Calculated properties

* Al5W (space group P6322), interstitial C next to a vacancy of Al, vacancy on the 2b Al site: r2SCAN + defect scattering theory (remark: not checked against measurements; only the initial slope, as a whole at.% may add far less) residual resistivity in the dilute limit (averaged over directions) 35.9 μΩ cm per at.%, residual resistivity in the dilute limit (along a) 32.3 μΩ cm per at.%, residual resistivity in the dilute limit (along c) 43.1 μΩ cm per at.%
* Mo(CO)₆ on the Si-terminated tetragonal MoSi₂(112) surface at an initial H coverage of 4.8 atoms/nm², A = 1.65 nm²: r2SCAN+rVV10//rev-vdW-DF2 (remark: the same calculation in rev-vdW-DF2 missed its lab check on clean surfaces) adsorption energy (negative if bound) -0.52 eV
* TiB2 (space group P6/mmm), Cl trapped at a vacancy of Ti, Cl next to 6 B and 2 Ti, including the vacancy's formation, Cl taken from Cl2 gas, removed Ti referred to the pure element: PBEsol on rescaled r2SCAN geometries (remark: not checked against measurements) solution energy (without zero-point energy) 10.04 eV, solution energy (with zero-point energy from r2SCAN) 10.08 eV
* the reaction cyclo[C(CH3)N(CH3)SiHN(CH3)]* → SiHN(C(CH3)(NCH3))(CH3)* on Co(0001): RPBE//rev-vdW-DF2 (remark: not checked against measurements) reaction energy (each species adsorbed separately) -0.30 eV